DFT results

* beta-Ta2H (C222), axes a < b < c: r2SCAN cell length a 3.423 Å, unit-cell edge length b 4.744 Å, c 4.764 Å [experiment: a = 3.359, c = 3.398 Å (β, pseudo-cubic cell, gamma 90.5 deg, on the paper's own axes)]
* fcc iridium, Hf_Ir center: r2SCAN (remark: the same calculation in PBEsol missed its lab check) relaxation volume 4.7 Å³, rate of change of formation energy with (111) in-plane biaxial tensile strain -165 meV/%, dE_f/dε (uniaxial stress ∥ [100], tensile ε > 0) -49 meV/%
* aqueous equilibrium [CrO3Cl]⁻ + Cl⁻ + H⁺ ⇌ [CrO2Cl2(OH)]⁻: r2SCAN-D4/SMD//B3LYP-D4 with no outer waters and a literature proton hydration energy (remark: not checked against measurements, and ωB97M-V/SMD's mean absolute error on binding constants is 8.1 log units) logarithmic equilibrium constant log K at 25 °C -8.4
* gas-phase reaction GaMe2(OiPr) + HF → GaMeF(OiPr) + CH4: PBE0-D3(BJ) magnitude of the imaginary vibrational frequency at the first-order saddle point 978 cm^-1, breaking F-H bond length in the transition state 1.142 Å, breaking Ga-C bond length in the transition state 2.145 Å, transition-state C-H bond length (bond being formed) 1.438 Å, transition-state Ga-F bond length (bond being formed) 2.054 Å
* adsorbed titanium cluster of 6 atoms on clean MgO(100), unreacted with the surface: PBEsol (remark: the same calculation in r2SCAN+rVV10 missed its lab check; the program warned about an electronic state) energy of the heaped or upright form less the flat-lying form -1.16 eV
* Al2O3 on In0.5Ga0.5As(110), O atom (bonded to 3 Al at 1.75 to 1.84 Å; 4.0 Å into the amorphous Al2O3 from the interface) in a stack: PBEsol ΔSCF on HSE06 geometries (remark: atoms' shifts narrowly missed their lab check; one small model of the interface; the alloy is an ordered stand-in) oxygen 1s binding energy minus its average over the interior of the amorphous Al2O3 layer 0.37 eV, initial-state ΔBE(O 1s) vs. mean line in the a-Al2O3 interior 0.40 eV, ΔBE(O 1s) from final-state screening (vs. a-Al2O3 interior average) -0.03 eV
* amorphous SiO2 with 4.1 OH per nm², reaction O-H* + Hf(MeCp)2Me(OMe) → O-Hf(MeCp)2Me* + MeOH (Hf(MeCp)2Me(OMe) = methoxo(methyl)bis(methylcyclopentadienyl)hafnium) at a full inhibitor layer of acetic acid (bound by AcOH + OH* → C2H3O2* + H2O; 3.4 per nm²), 1.45 nm² cell, gas at 10 Pa: transition-state theory on optB88-vdW//r2SCAN+rVV10 (remark: not checked against measurements; a spectator ligand has slipped on or left its metal; from a constrained structure, not a true saddle; one patch of a glass that a learned potential made; the slab has a lower form; with estimated vibrations) log k (base 10, k in s⁻¹) for the surface reaction from the adsorbed state at 250 °C -9.4
* gaseous Al(CH3CH(CH2)CH3)2(dmap), dmap: 1-dimethylamino-2-propoxide: PBE0-D3(BJ) r(Al–C) between the central atom and the ligand 1.982 Å, r(Al–N) between the central atom and the ligand 2.092 Å, r(Al–O) between the central atom and the ligand 1.759 Å, q(Al) from IAO population analysis, central atom 1.11 e, atoms-in-molecules (AIM) charge of the central Al 2.39 e
* amorphous In-Ga-Zn-O (In:Ga:Zn = 1:2:1), O atom (bonded to 3 Ga; 3.96 Å from the defect) at interstitial H (charge +1; as a hydroxyl; nearest metals In at 2.7 Å, Ga at 2.9 Å, In at 2.9 Å, Ga at 3.2 Å and Ga at 3.3 Å): r2SCAN (remark: such values missed their lab check; a learned potential made the glass; includes a lasting rearrangement of the glass) electric quadrupole coupling constant C_Q of the O-17 nucleus 5.11 MHz, quadrupolar asymmetry parameter ηQ 0.71
* interfacial Si dangling bond (O₂Si back-bonds) at the Si(110)/SiO2 interface, 1.4 Å into the amorphous SiO2 from interface 1, total charge 0, reaction: Si-H + HF → Si-F + H2: r2SCAN+rVV10 + transition-state theory with a kT/h prefactor (remark: one path at one site in one model; the products have a lower arrangement; not checked against measurements) base-10 logarithm of the reverse rate constant (s⁻¹) including zero-point energy at 125 °C -12.8, base-10 logarithm of the reverse rate constant (s⁻¹) including zero-point energy at 400 °C -2.1
* gas-phase dissociation GeCl3(NHMe)⁺ → GeCl3⁺ + NHMe: ωB97M-V//ωB97X-D3(BJ) (remark: not checked against measurements) D(0 K) 2.73 eV
* Ru(0001) surface with a monolayer of hydrogen adsorbed at fcc hollow sites, surface Ru atom (bonded to 2 H and 9 Ru, and to O of the adsorbate; level with the adsorbate-free surface's top heavy atom; one of 3 alike) beside reacted MeCHO (turned into C2H5O (with H from the slab, on Ru)), coverage 0.99 per nm²: r2SCAN+rVV10 (remark: other products may be lower) bond distance R(Ru–H) 1.88 Å, smallest bonded Ru–Ru distance 2.63 Å, Ru-Ru bond length (max) 2.75 Å, Ru–O bond length to the adsorbate 2.14 Å
* zinc-blende AlP (F-43m), C on P's site, charge -1: r2SCAN separation between the carbon atom and each of its 4 nearest aluminum atoms 2.00 Å, C–Al stretching force constant for the 4 nearest Al neighbors 7.5 eV/Å²
* interstitial O in non-crystalline In-Ga oxide of metal ratio In:Ga = 1:5, at a site where it rests at charge 0 as a peroxide ion, with O bonded to Ga at 1.94 Å, Ga at 1.95 Å, and O bonded to Ga at 1.94 Å: HISS (remark: a learned potential made the glass; not checked against measurements, and a related check on crystals missed; a single hole may be bound too weakly; one site in one model) (0/-) level's depth below the conduction band minimum 1.05 eV, (0/-) level relative to the valence band maximum 2.73 eV
* isolated Y⁰–Pt⁰ atom pair, lowest electronic state found, relative to the separate atoms: scalar-relativistic MP2 (remark: not checked against measurements; lacks spin-orbit coupling, which matters here) interaction energy at a separation of 1.1 Å 145.3 eV, interaction energy at a separation of 1.2 Å 88.88 eV, interaction energy at a separation of 1.3 Å 53.72 eV, interaction energy at a separation of 1.4 Å 31.30 eV, interaction energy at a separation of 1.5 Å 16.99 eV, interaction energy at a separation of 1.6 Å 7.854 eV
* non-crystalline HfO2 with 6.7 surface OH groups per square nanometer, reaction Hf(NMe2)4 → HfC8H24N4(H)* (in which the surface's O-H bond parts, with what it took from the surface in brackets; Hf(NMe2)4 = tetrakis(dimethylamido)hafnium) at a full inhibitor layer of benzenethiol (bound by PhSH + OH* → C6H5S* + H2O; 4.2 per nm²), less one molecule per cell,, 1.19 nm² cell: ωB97M-V//r2SCAN+rVV10 (remark: not checked against measurements; an unconfirmed saddle; one patch of a glass that a learned potential made) apparent activation energy relative to the separated reactants -1.01 eV, activation barrier from the adsorbed state 0.06 eV, TS energy on the inhibited surface relative to that on the uninhibited surface, each at its best site 1.64 eV